HfVO4 (Cmmm), (010) surface, 13.3 Å film by PET-OMat-S (machine-learned potential) -> surface energy γ 0.76 J/m^2